Q: What does r2SCAN+U+rVV10 give for LiMn5I12 (space group C2/m)?
A: The shortest Mn–I bond length is 2.88 angstrom and the shortest Li–I bond length is 2.95 angstrom.